crystal; system; functional; remark; result
methylated amorphous SiO2 with 2.8 × 10¹⁴ Si-CH3/cm² and 1.4 × 10¹⁴ OH/cm² (SiOCH model); "reaction MeSH → SMe* + H* (by S-H scission, opening one of the surface's Si-O bonds; MeSH = methanethiol), 1.45 nm² supercell"; rev-vdW-DF2//r2SCAN+rVV10; "r2SCAN+rVV10 missed its lab check on barriers; one patch of a glass that a learned potential made; the slab may have a lower form"; "ΔE‡ (from the adsorbed state) 1.47 eV; transition-state energy relative to the separated reactants 0.92 eV"
2×1-reconstructed Si(100) with each dimer atom terminated by one H; reaction Si-H* + HfCl4 → Si-Cl* + HfHCl3 (ligand's swap with surface hydrogen), 1.18 nm² surface cell; HSE06-D3(BJ)//r2SCAN+rVV10; not checked against measurements; "transition-state energy relative to the adsorbed state 1.11 eV; transition-state energy relative to the separated reactants 0.46 eV; Eb,rev referenced to the adsorbed products 0.23 eV; overall barrier height, largest energy difference between any state and a later, higher one, counting desorption 1.75 eV"
H-terminated Si0.5Ge0.5(100)-(2×1) with one H per dimer atom; "etch step (*Si)2Si(OH)2 + H2O(g) → (*Si)Si(OH)3 + *SiH (H2O breaking the Si-Si back bond; once the site has reacted with 1 H2O), central Si, starting bonds to O/O/Si/Si = 1.64/1.65/2.36/2.36 Å, dissociation of the 2.36 Å bond, 1.22 nm² per cell"; r2SCAN+rVV10; "this method missed its lab check on barriers; one random arrangement of the alloy"; "intrinsic activation barrier (referenced to the adsorbed reactants) 1.30 eV; transition-state energy relative to the separated reactants 0.78 eV; backward barrier 1.72 eV"